Relaxed structures from a DFT study of interstitial O near the interface of amorphous Al2O3 on amorphous InGaZnO4

They can include metastable forms and reference structures, such as a clean host or a free molecule. Learned potentials proposed many of the starting structures, and made any amorphous part.

A periodic cell (Al52Ga20In20O159Zn20), relaxed in r2SCAN:
271
Lattice="11 0 0 0 11 0 0 0 25.6374" pbc="T T T"
O 7.55 9.462 0.211
O 0.279 9.901 0.212
Ga 8.33 3.73 0.314
In 2.567 3.972 0.507
Zn 3.562 0.73 0.605
O 5.755 7.104 0.645
Zn 6.874 0.202 0.721
O 3.907 9.612 0.905
In 3.624 7.452 1.038
In 9.394 9.093 1.023
Ga 5.72 5.251 1.091
O 8.952 5.331 1.089
O 1.43 7.739 1.136
O 5.856 3.218 1.189
In 10.941 6.153 1.174
O 3.862 5.359 1.363
O 9.111 2.674 1.636
O 0.382 0.951 1.733
O 3.035 2.253 1.702
Zn 0.022 2.887 1.658
Zn 1.338 9.571 1.857
O 3.119 10.247 2.016
O 0.916 4.501 2.187
O 5.838 0.3 2.433
O 9.64 7.55 2.516
O 8.774 10.588 2.455
Ga 5.836 2.135 2.611
O 6.384 5.554 2.889
Zn 8.435 5.811 2.951
Ga 10.334 0.315 3.087
O 4.279 7.8 3.09
Ga 2.847 2.028 3.505
Zn 8.887 2.904 3.534
O 0.348 9.734 3.536
O 1.03 6.737 3.709
In 4.274 9.934 3.757
O 7.189 2.13 3.863
O 4.606 2.695 3.907
Zn 4.964 4.705 3.991
Ga 1.313 4.893 3.988
Ga 10.685 7.973 3.992
In 7.386 10.938 4.148
Zn 2.861 7.142 4.239
O 9.366 4.591 4.266
In 6.018 7.323 4.29
O 2.908 0.454 4.447
O 1.595 3.031 4.352
O 10.097 1.469 4.495
O 3.186 5.211 4.573
O 6.064 9.381 4.564
O 7.922 6.916 5.003
Zn 1.524 10.164 5.07
O 2.915 8.831 5.173
Ga 5.732 2.455 5.525
O 6.171 4.265 5.54
O 8.766 10.079 5.495
Zn 0.135 2.952 5.683
O 10.632 8.126 5.787
O 6.549 0.891 5.941
O 0.843 4.932 5.921
In 8.279 5.011 5.973
O 5.034 6.826 6.122
In 2.782 4.098 6.422
In 9.764 0.557 6.514
O 4.155 2.392 6.599
In 8.646 8.253 6.611
Zn 0.269 6.549 6.771
O 0.789 10.751 6.76
Zn 2.785 0.94 6.982
O 9.719 2.643 7.032
In 3.85 8.265 6.976
O 1.507 2.534 7.172
O 4.144 10.383 7.294
Zn 5.648 5.399 7.373
O 9.384 6.314 7.405
O 1.719 7.69 7.638
In 6.344 10.825 7.678
O 7.424 4.433 7.799
O 7.025 8.816 7.817
Ga 0.791 9.308 7.931
O 3.99 4.542 8.072
O 8.418 0.423 8.159
In 8.077 2.561 8.53
O 6.062 1.889 8.647
Ga 4.391 2.718 8.565
O 10.091 9.049 8.639
In 0.242 3.053 8.795
Zn 8.519 5.519 9.042
O 3.313 1.168 9.08
O 4.177 8.334 9.069
Ga 3.858 10.237 9.207
O 5.921 6.123 9.255
O 1.94 9.77 9.364
O 10.924 1.118 9.521
O 9.437 3.817 9.65
Zn 2.23 7.626 9.617
In 6.294 8.154 9.675
O 5.677 10.401 9.812
O 1.687 3.898 10.007
In 9.34 10.937 10.022
Zn 1.638 0.552 10.079
Ga 9.966 7.902 10.149
O 8.301 7.067 10.238
Ga 4.669 5.285 10.299
O 4.527 3.414 10.388
O 0.469 6.925 10.389
Zn 6.091 1.278 10.556
O 8.046 1.522 10.589
O 3.187 6.402 10.759
Ga 2.871 3.011 11.203
O 9.741 9.368 11.314
In 1.193 5.324 11.603
O 2.178 1.393 11.684
In 9.194 2.848 11.726
O 3.391 9.345 11.815
O 5.431 5.917 11.99
Zn 7.517 6.271 11.972
Ga 4.226 7.497 11.964
O 5.903 8.476 11.951
O 5.207 1.215 12.237
O 10.968 3.66 12.26
O 8.124 4.532 12.392
Zn 5.004 10.318 12.376
O 2.827 4.235 12.545
O 10.113 1.047 12.735
Ga 0.934 1.253 13.02
Ga 9.8 8.935 13.114
O 8.309 7.739 13.22
Ga 2.295 9.108 13.308
Zn 4.36 4.892 13.413
O 0.551 8.271 13.411
O 3.265 7.344 13.498
O 0.576 5.609 13.641
Ga 5.928 2.029 13.68
O 7.784 2.172 13.75
Ga 6.699 8.432 13.763
O 1.539 10.743 13.89
O 5.876 3.835 14.009
Al 7.756 4.049 14.048
Al 0.073 3.982 14.054
O 6.257 10.186 14.053
O 0.991 2.49 14.332
Al 0.656 6.981 14.647
O 9.499 9.931 14.607
In 9.315 1.064 14.771
O 9.444 3.782 14.832
O 7.48 5.572 15.028
O 3.131 9.232 15.091
O 5.746 7.6 15.212
O 4.137 5.691 15.333
Al 3.66 7.505 15.313
O 5.324 1.442 15.37
O 10.222 7.237 15.619
Al 1.96 10.438 15.627
O 1.989 6.774 15.737
Al 6.194 10.922 15.659
O 3.084 3.394 15.824
Al 5.838 5.679 15.813
Al 8.656 6.487 16.039
Al 1.422 2.511 16.075
O 0.678 4.258 16.071
Al 2.466 5.044 16.071
Al 9.843 8.975 16.082
O 7.833 0.305 16.212
O 2.266 0.99 16.304
Al 4.606 2.752 16.407
O 8.194 8.239 16.353
O 0.491 9.663 16.362
O 10.545 1.861 16.47
Al 9.83 3.564 16.655
O 5.756 4.092 16.767
O 5.544 9.745 16.787
Al 6.521 8.21 16.925
O 8.084 2.798 17.231
O 8.939 5.137 17.183
O 3.974 7.662 17.282
O 6.658 6.381 17.358
Al 7.292 4.314 17.613
O 2.748 10.161 17.706
Al 7.905 1.143 17.767
O 2.532 5.205 17.844
Al 4.206 9.306 17.843
O 4.308 1.93 17.928
Al 2.649 1.048 18.142
O 1.551 2.573 18.053
Al 1.005 9.582 18.072
Al 2.743 6.872 18.318
O 10.329 3.507 18.488
O 10.189 9.09 18.532
O 6.494 0.524 18.645
Al 10.893 1.782 18.627
Al 1.164 4.299 18.626
O 1.383 7.945 18.556
O 6.754 8.492 18.708
O 0.876 0.2 18.825
O 9.329 0.806 18.751
O 0.13 5.743 18.883
Al 7.215 6.777 19.137
Al 9.469 5.038 19.203
O 7.482 4.73 19.323
O 8.953 6.827 19.323
Al 10.704 7.434 19.262
Al 5.129 1.508 19.471
O 4.565 9.341 19.628
Al 9.486 10.293 19.647
Al 6.393 9.962 19.788
O 3.344 0.888 19.892
O 3.475 6.731 19.926
O 1.887 4.232 20.331
O 5.963 6.377 20.341
O 0.453 1.913 20.44
O 6.005 2.792 20.452
O 8.002 10.172 20.514
Al 0.983 0.197 20.709
Al 4.859 7.755 20.725
Al 6.169 4.613 20.78
O 2.079 9.756 20.848
O 5.572 0.345 20.88
O 9.789 4.696 20.934
Al 3.77 10.468 20.947
Al 2.963 5.464 21.035
O 0.112 7.478 20.993
O 10.456 10.359 21.075
Al 1.31 2.994 21.469
O 6.214 8.766 21.452
O 4.386 4.563 21.623
Al 6.599 1.649 21.827
Al 0.07 5.778 21.797
Al 1.675 8.166 21.761
O 3.628 8.229 21.99
O 1.837 6.272 22.13
Al 7.595 9.608 22.138
O 8.277 2.319 22.255
O 7.215 4.842 22.287
Al 8.892 4.173 22.378
O 1.006 0.471 22.525
O 2.706 2.456 22.498
O 0.455 3.97 22.637
O 3.876 10.925 22.77
Al 4.15 3.38 22.926
Al 10.618 10.238 22.864
O 6.973 0.083 23.018
O 9.068 9.073 22.996
O 5.632 2.431 23.126
O 9.81 5.934 23.083
Al 2.475 0.854 23.297
O 0.776 8.857 23.263
O 5.05 6.389 23.587
Al 4.142 7.84 23.609
Al 6.609 5.727 23.704
Al 9.294 7.452 23.756
Al 5.346 10.784 23.766
Al 8.718 1.718 23.88
O 10.011 0.528 24.186
O 9.331 3.538 24.2
O 7.598 7.142 24.188
O 5.346 9.068 24.24
Al 0.113 3.942 24.331
O 4.059 3.462 24.704
O 2.789 7.853 24.693
O 2.142 0.55 24.96
Al 5.764 2.669 25.008
Al 1.068 8.359 24.985
O 6.705 4.553 25.077
O 5.239 0.835 25.22
O 7.535 1.952 25.199
O 0.993 5.163 25.224
O 10.284 7.649 25.228
Al 6.555 8.182 25.196
O 0.591 2.586 25.355
Al 0.438 0.746 25.502

A periodic cell (Al52Ga20In20O159Zn20), relaxed in r2SCAN:
271
Lattice="11 0 0 0 11 0 0 0 25.6374" pbc="T T T"
O 7.721 9.481 0.075
O 0.309 9.907 0.226
Ga 8.308 3.75 0.299
Zn 7.16 0.305 0.431
In 2.594 3.946 0.52
Zn 3.609 0.493 0.731
O 5.754 7.227 0.679
O 5.889 3.234 1.141
Ga 5.724 5.336 1.071
O 8.987 5.306 1.081
In 3.606 7.535 1.103
O 1.395 7.683 1.117
In 9.457 9.05 1.069
In 10.965 6.116 1.154
O 3.87 5.404 1.296
O 9.061 2.63 1.597
Zn 10.967 2.873 1.647
O 3.319 9.726 1.641
O 3.096 2.208 1.676
O 0.423 0.958 1.764
Zn 1.45 9.584 1.843
O 6.398 10.788 2.144
O 0.93 4.447 2.17
O 5.117 0.476 2.405
O 9.652 7.479 2.534
Ga 5.698 2.24 2.592
O 8.911 10.465 2.554
O 6.403 5.546 2.873
Zn 8.447 5.763 2.944
Ga 10.429 0.273 3.141
O 4.312 7.66 3.15
Ga 2.815 2.001 3.469
Zn 8.793 2.789 3.51
O 0.433 9.67 3.513
In 4.149 9.819 3.616
O 1.06 6.682 3.697
O 7.083 1.97 3.752
O 4.543 2.748 3.952
Ga 1.312 4.842 3.974
Zn 4.994 4.752 4.041
Ga 10.73 7.929 3.974
O 9.297 4.477 4.245
In 7.443 10.853 4.186
O 2.825 0.364 4.267
Zn 2.868 7.077 4.315
In 6.073 7.37 4.326
O 1.572 2.98 4.35
O 10.051 1.415 4.534
O 3.179 5.158 4.589
O 5.959 9.437 4.567
O 7.948 6.903 5.038
Zn 1.526 10.129 5.092
O 2.916 8.793 5.183
Ga 5.715 2.392 5.523
O 6.202 4.194 5.53
O 8.763 10.045 5.617
Zn 0.077 2.894 5.655
O 10.679 8.088 5.769
O 0.809 4.868 5.896
O 6.701 0.941 6.011
In 8.273 4.971 5.97
O 5.053 6.784 6.117
In 2.759 4.013 6.38
O 4.13 2.299 6.584
In 9.751 0.506 6.666
Zn 0.303 6.504 6.749
In 8.715 8.208 6.687
O 0.819 10.724 6.782
In 3.911 8.263 6.967
Zn 2.736 0.887 7.055
O 9.696 2.607 7.068
O 1.475 2.492 7.167
O 4.171 10.368 7.319
Zn 5.638 5.366 7.383
O 9.416 6.235 7.388
O 1.773 7.629 7.618
In 6.389 10.811 7.71
O 7.407 4.426 7.813
O 7.001 8.779 7.804
Ga 0.814 9.231 7.897
O 3.972 4.489 8.022
O 8.435 0.39 8.354
In 8.046 2.552 8.538
Ga 4.367 2.693 8.538
O 10.108 8.893 8.504
O 6.033 1.873 8.643
In 0.23 3.054 8.781
Zn 8.515 5.519 9.03
O 3.3 1.147 9.09
O 4.187 8.306 9.079
Ga 3.863 10.203 9.224
O 5.902 6.098 9.27
O 1.937 9.732 9.348
O 10.92 1.1 9.471
O 9.438 3.834 9.649
Zn 2.232 7.579 9.592
In 6.296 8.139 9.666
O 5.662 10.396 9.863
Zn 1.622 0.518 10.044
O 1.663 3.905 10.008
Ga 9.96 7.915 10.092
O 8.291 7.072 10.222
Ga 4.668 5.267 10.326
In 9.343 0.154 10.365
O 4.506 3.398 10.379
O 0.458 6.931 10.397
Zn 6.004 1.331 10.554
O 7.938 1.687 10.655
O 3.175 6.38 10.77
Ga 2.845 3.007 11.19
O 9.735 9.355 11.286
In 1.188 5.334 11.605
O 2.154 1.384 11.65
In 9.16 3.002 11.704
O 3.394 9.342 11.799
O 5.41 5.907 12.009
Zn 7.484 6.335 11.966
Ga 4.215 7.491 11.964
O 5.904 8.453 11.971
O 5.177 1.216 12.26
O 10.973 3.653 12.282
Zn 5.024 10.311 12.332
O 8.113 4.622 12.437
O 10.07 1.005 12.527
O 2.806 4.209 12.558
Ga 0.883 1.246 12.948
Ga 9.8 8.924 13.09
O 8.302 7.761 13.232
Ga 2.287 9.118 13.285
Zn 4.345 4.87 13.422
O 0.545 8.274 13.4
O 3.246 7.356 13.496
O 0.556 5.618 13.633
Ga 5.94 2.022 13.681
O 7.801 2.195 13.745
Ga 6.69 8.449 13.782
O 1.499 10.749 13.849
O 5.873 3.827 14.011
Al 0.06 3.994 14.081
Al 7.735 4.081 14.07
O 6.265 10.207 14.055
O 0.851 2.409 14.332
Al 0.645 6.99 14.639
O 9.51 9.971 14.563
In 9.32 1.091 14.749
O 9.418 3.809 14.845
O 7.454 5.598 15.045
O 3.1 9.25 15.078
O 5.727 7.621 15.222
O 4.123 5.703 15.326
Al 3.637 7.524 15.309
O 5.335 1.458 15.377
O 10.206 7.265 15.604
Al 1.924 10.458 15.59
O 1.973 6.781 15.731
Al 6.198 10.938 15.665
O 3.065 3.392 15.785
Al 5.817 5.716 15.831
O 0.676 4.258 16.01
Al 8.644 6.511 16.04
Al 9.827 9.008 16.047
Al 1.393 2.508 16.06
Al 2.457 5.049 16.054
O 7.845 0.321 16.208
O 2.243 0.995 16.29
O 8.181 8.272 16.334
Al 4.596 2.772 16.394
O 0.468 9.693 16.354
O 10.513 1.876 16.483
Al 9.794 3.572 16.665
O 5.734 4.122 16.773
O 5.533 9.763 16.788
Al 6.515 8.236 16.931
O 8.063 2.825 17.235
O 8.93 5.161 17.184
O 3.96 7.678 17.276
O 6.652 6.409 17.367
Al 7.273 4.344 17.619
O 2.74 10.182 17.711
Al 7.905 1.163 17.765
O 2.523 5.213 17.828
Al 4.193 9.323 17.844
O 4.292 1.951 17.913
O 1.539 2.594 18.037
Al 2.637 1.062 18.133
Al 0.996 9.606 18.065
Al 2.732 6.882 18.312
O 10.325 3.53 18.483
O 1.379 7.965 18.534
O 10.193 9.117 18.546
O 6.487 0.548 18.63
Al 10.887 1.803 18.635
Al 1.165 4.315 18.637
O 6.757 8.52 18.707
O 0.872 0.224 18.824
O 9.322 0.835 18.76
O 0.131 5.765 18.866
Al 7.214 6.807 19.146
Al 9.469 5.068 19.197
O 7.478 4.763 19.326
O 8.954 6.854 19.318
Al 10.709 7.458 19.257
Al 5.122 1.535 19.457
O 4.562 9.36 19.628
Al 9.491 10.32 19.655
Al 6.391 9.988 19.785
O 3.337 0.916 19.883
O 3.46 6.756 19.927
O 1.893 4.257 20.332
O 5.954 6.406 20.341
O 0.461 1.935 20.442
O 5.998 2.82 20.438
O 8.002 10.194 20.505
Al 0.993 0.219 20.717
Al 4.85 7.782 20.734
Al 6.163 4.639 20.778
O 2.086 9.773 20.844
O 5.572 0.373 20.864
O 9.798 4.727 20.922
Al 3.77 10.502 20.938
Al 2.962 5.493 21.047
O 0.132 7.494 20.983
O 10.461 10.393 21.082
Al 1.319 3.013 21.471
O 6.211 8.793 21.451
O 4.388 4.591 21.625
Al 6.611 1.676 21.809
Al 0.074 5.803 21.799
Al 1.685 8.187 21.766
O 3.629 8.238 22.012
O 1.839 6.291 22.15
Al 7.604 9.625 22.131
O 8.289 2.364 22.216
O 7.203 4.873 22.286
Al 8.896 4.236 22.374
O 1.027 0.48 22.539
O 2.708 2.469 22.5
O 0.458 3.99 22.629
O 3.881 10.942 22.754
Al 4.151 3.395 22.914
Al 10.629 10.248 22.87
O 6.986 0.111 22.99
O 9.082 9.084 22.967
O 5.626 2.433 23.109
O 9.791 5.96 23.06
Al 2.493 0.869 23.325
O 0.788 8.862 23.268
O 5.032 6.429 23.62
Al 4.164 7.905 23.642
Al 6.594 5.766 23.7
Al 5.358 10.826 23.736
Al 8.781 1.773 23.822
Al 9.291 7.477 23.755
O 10.023 0.542 24.177
O 9.349 3.566 24.182
O 7.593 7.166 24.174
Al 0.139 3.926 24.327
O 5.383 9.124 24.252
O 4.066 3.478 24.685
O 2.854 8.055 24.775
O 2.2 0.549 24.996
Al 5.718 2.653 24.995
Al 1.069 8.38 25.004
O 7.544 1.991 25.102
O 6.715 4.623 25.087
O 5.241 0.82 25.214
O 1.031 5.138 25.207
O 10.294 7.649 25.214
Al 6.605 8.242 25.197
O 0.587 2.564 25.352
Al 0.484 0.736 25.524

A periodic cell (Al52Ga20In20O159Zn20), relaxed in r2SCAN:
271
Lattice="11 0 0 0 11 0 0 0 25.6374" pbc="T T T"
O 7.632 9.379 0.205
O 0.255 9.866 0.223
Ga 8.329 3.747 0.339
In 2.601 4.057 0.497
O 5.714 7.163 0.64
Zn 7.134 0.178 0.833
Zn 3.251 0.63 0.852
O 8.918 5.353 1.117
In 3.593 7.565 1.112
O 1.393 7.699 1.135
In 9.439 9.026 1.052
Ga 5.699 5.346 1.172
In 10.923 6.125 1.178
O 5.928 3.393 1.268
O 3.838 5.442 1.418
O 9.154 2.679 1.624
Zn 0.091 2.861 1.637
O 0.379 0.911 1.71
O 2.888 2.342 1.72
O 3.275 9.86 1.658
Zn 1.402 9.602 1.866
O 0.88 4.514 2.23
O 5.856 0.334 2.433
O 8.726 10.628 2.395
Ga 5.836 2.17 2.582
O 9.64 7.539 2.571
O 6.392 5.656 2.95
Zn 8.435 5.835 2.989
Ga 10.306 0.316 3.061
O 4.313 7.769 3.106
Ga 2.838 2.115 3.523
Zn 8.892 2.922 3.515
O 0.336 9.747 3.513
In 4.261 9.943 3.526
O 7.185 2.161 3.85
O 1.054 6.773 3.752
O 4.605 2.733 3.89
Zn 4.97 4.756 4.018
Ga 1.306 4.929 4.013
Ga 10.708 7.999 4.024
O 2.886 0.427 4.189
In 7.351 10.979 4.168
O 9.354 4.598 4.293
Zn 2.885 7.165 4.285
In 6.041 7.391 4.345
O 1.602 3.07 4.43
O 10.094 1.476 4.47
O 5.997 9.448 4.537
O 3.184 5.232 4.599
Zn 1.568 10.237 5.026
O 7.931 6.948 5.062
O 2.934 8.888 5.136
Ga 5.706 2.477 5.524
O 8.755 10.09 5.471
O 6.153 4.284 5.564
Zn 0.099 3.003 5.701
O 10.642 8.168 5.823
O 0.827 4.96 5.946
O 6.578 0.95 5.969
In 8.272 5.028 5.998
O 5.027 6.862 6.14
In 2.764 4.103 6.428
In 9.753 0.576 6.484
O 4.12 2.379 6.593
In 8.659 8.282 6.645
O 0.809 10.784 6.734
Zn 0.265 6.572 6.793
In 3.849 8.333 6.948
O 9.693 2.654 7.023
Zn 2.72 0.965 7.103
O 1.476 2.561 7.207
O 4.126 10.432 7.32
Zn 5.634 5.423 7.38
O 9.388 6.33 7.432
O 1.732 7.713 7.625
In 6.326 10.853 7.683
O 7.413 4.446 7.816
O 7.016 8.847 7.822
Ga 0.79 9.322 7.893
O 8.419 0.43 8.147
O 3.987 4.543 8.071
In 8.067 2.567 8.523
Ga 4.387 2.733 8.568
O 10.093 9.062 8.625
O 6.052 1.899 8.655
In 0.228 3.07 8.825
O 3.301 1.194 9.118
Zn 8.51 5.527 9.056
O 4.172 8.35 9.056
Ga 3.849 10.245 9.232
O 5.917 6.137 9.263
O 1.927 9.788 9.348
O 10.915 1.133 9.541
Zn 2.236 7.628 9.595
O 9.423 3.821 9.656
In 6.284 8.169 9.673
O 5.666 10.416 9.829
O 1.69 3.91 10.017
In 9.331 10.937 10.006
Zn 1.617 0.542 10.108
Ga 9.972 7.909 10.139
O 8.301 7.084 10.239
Ga 4.67 5.292 10.307
O 4.529 3.424 10.395
O 0.474 6.929 10.377
Zn 6.084 1.294 10.566
O 8.04 1.52 10.586
O 3.187 6.412 10.754
Ga 2.871 3.011 11.204
O 9.751 9.374 11.306
In 1.195 5.332 11.605
O 2.176 1.396 11.696
In 9.189 2.842 11.726
O 3.383 9.35 11.809
O 5.896 8.481 11.949
O 5.43 5.922 11.997
Zn 7.52 6.272 11.969
Ga 4.223 7.501 11.962
O 5.195 1.223 12.244
O 10.963 3.662 12.254
O 8.118 4.528 12.386
Zn 5.002 10.323 12.371
O 2.826 4.238 12.546
O 10.108 1.048 12.743
Ga 0.929 1.252 13.026
Ga 9.798 8.936 13.107
O 8.306 7.742 13.212
Ga 2.289 9.103 13.305
Zn 4.358 4.892 13.41
O 0.546 8.265 13.41
O 3.258 7.341 13.494
O 0.573 5.606 13.642
Ga 5.921 2.031 13.687
O 7.777 2.169 13.749
Ga 6.695 8.431 13.758
O 1.533 10.737 13.888
O 5.874 3.839 14.014
Al 0.07 3.978 14.047
Al 7.757 4.046 14.044
O 6.253 10.184 14.05
O 0.998 2.495 14.328
Al 0.65 6.977 14.649
O 9.495 9.924 14.605
In 9.307 1.057 14.773
O 9.444 3.775 14.827
O 7.483 5.566 15.023
O 3.126 9.224 15.089
O 5.741 7.59 15.202
O 4.131 5.683 15.331
Al 3.655 7.496 15.31
O 5.32 1.436 15.372
O 10.216 7.229 15.622
Al 1.955 10.431 15.623
O 1.985 6.764 15.738
Al 6.189 10.915 15.657
O 3.08 3.384 15.829
Al 5.837 5.661 15.8
Al 8.65 6.479 16.045
Al 1.417 2.501 16.073
O 0.674 4.248 16.077
Al 2.46 5.033 16.072
Al 9.838 8.967 16.081
O 7.828 0.295 16.213
O 2.264 0.98 16.303
O 8.187 8.233 16.349
Al 4.601 2.742 16.412
O 0.49 9.652 16.357
O 10.545 1.851 16.458
Al 9.833 3.553 16.652
O 5.753 4.08 16.763
O 5.537 9.735 16.78
Al 6.511 8.195 16.912
O 8.083 2.786 17.226
O 8.941 5.123 17.181
O 6.662 6.364 17.344
O 3.972 7.647 17.279
Al 7.291 4.303 17.602
O 2.746 10.152 17.706
Al 7.902 1.132 17.768
O 2.53 5.188 17.847
Al 4.203 9.292 17.838
O 4.306 1.919 17.932
Al 2.647 1.037 18.139
O 1.547 2.555 18.057
Al 1.007 9.563 18.064
Al 2.742 6.855 18.314
O 10.327 3.489 18.488
O 10.193 9.068 18.518
O 6.49 0.511 18.645
Al 10.896 1.769 18.639
Al 1.161 4.282 18.631
O 1.384 7.928 18.552
O 9.331 0.798 18.745
O 6.73 8.47 18.694
O 0.867 0.175 18.83
O 0.125 5.725 18.876
Al 7.209 6.762 19.129
Al 9.464 5.022 19.201
O 7.473 4.717 19.313
O 8.948 6.813 19.324
Al 10.706 7.414 19.261
Al 5.13 1.496 19.474
O 4.552 9.327 19.626
Al 9.509 10.281 19.627
Al 6.39 9.942 19.775
O 3.331 0.882 19.892
O 3.466 6.713 19.925
O 1.873 4.212 20.343
O 5.958 6.364 20.336
O 0.462 1.888 20.449
O 6.012 2.768 20.459
O 8.018 10.122 20.46
Al 0.99 0.172 20.716
Al 4.851 7.738 20.72
Al 6.166 4.593 20.764
O 5.562 0.328 20.88
O 9.787 4.668 20.926
O 2.085 9.726 20.85
Al 3.762 10.462 20.928
Al 2.965 5.441 21.034
O 0.131 7.44 20.99
O 10.458 10.336 21.074
O 6.215 8.768 21.423
Al 1.323 2.958 21.488
O 4.385 4.519 21.585
Al 6.589 1.643 21.845
Al 0.079 5.734 21.793
Al 1.685 8.133 21.764
O 3.626 8.167 22.007
Al 7.647 9.561 22.084
O 1.844 6.233 22.152
O 8.262 2.312 22.274
O 7.216 4.816 22.258
Al 8.894 4.149 22.378
O 1.022 0.438 22.533
O 2.716 2.429 22.542
O 0.441 3.928 22.638
O 3.883 10.873 22.764
O 7.032 0.049 22.946
Al 4.154 3.385 22.937
Al 10.626 10.204 22.863
O 9.088 9.013 22.971
O 9.817 5.885 23.076
O 5.611 2.389 23.175
Al 2.494 0.811 23.329
O 0.793 8.821 23.272
O 5.019 6.281 23.567
Al 4.154 7.752 23.619
Al 5.416 10.593 23.601
Al 6.604 5.689 23.674
Al 9.307 7.401 23.752
Al 8.67 1.693 23.904
O 5.457 8.906 24.093
O 9.974 0.491 24.176
O 9.31 3.51 24.221
O 7.616 7.068 24.178
Al 0.098 3.893 24.332
O 4.091 3.676 24.684
O 2.865 7.994 24.776
O 2.092 0.464 24.965
Al 5.772 2.853 25.047
O 6.735 4.543 25.045
Al 1.066 8.355 25.008
O 7.473 1.924 25.236
O 0.973 5.122 25.228
O 10.296 7.601 25.218
Al 6.617 8.143 25.175
O 5.451 0.084 25.308
O 0.564 2.531 25.33
Al 0.387 0.707 25.474
O 4.803 1.363 25.548
